Computed values

DD-r2SCANH with spin-orbit coupling run on Zr2ON2 (Ibca, #73) finished: calculated band gap = 2.93 eV
PBEsol run on PdAl3 (Cmcm, #63) finished: calculated band gap = 0.00 eV
HSE06 run on HgP2 (P63/mmc) finished: calculated band gap = 0.34 eV
GW (G0W0@r2SCAN) run on ZnBe2S3 (Cmc21, #36), start: r²SCAN finished: calculated band gap = 5.41 eV
HSE06 run on copper zinc silicon sulfide (Cu2ZnSiS4) (I-42m, #121) finished: calculated band gap = 2.59 eV; vs measured: Cu2ZnSiS4 (orthorhombic, wurtzite-derived, Pmn21): band gap = 3.04 eV
r2SCAN run on Ba2CdSeO6 (Fm-3m, #225) finished: calculated band gap = 0.58 eV
HSE06+D3 run on diphosphorus trioxide (P2O3) (P-1, #2) finished: calculated band gap = 1.82 eV
HSE06 run on Mg11(CN2)9(OH)2Cl2 (P-3m1, #164) finished: calculated band gap = 2.73 eV
r2SCAN run on AgHF2 (I4/mcm) finished: calculated band gap = 1.99 eV
r2SCAN run on SrBeS2 (I-42d, #122) finished: calculated band gap = 3.04 eV
HSE06 run on Li6TeS2 (P3112, #151) finished: calculated band gap = 3.46 eV
an optimally tuned hybrid with spin-orbit coupling run on SrLaInS4 (Pnma, #62) finished: calculated band gap = 2.94 eV
HSE06 run on ThAl4C4 (P-3m1) finished: calculated band gap = 0.33 eV
r2SCAN+U run on Ti21W2O48 (P2/m, #10) finished: calculated band gap = 2.18 eV
HSE06 run on Zr4SiN2 (Cmcm, #63) finished: calculated band gap = 0.00 eV
r2SCAN+rVV10 run on NaSrRu3As3 (P4/nmm, #129) finished: calculated band gap = 0.00 eV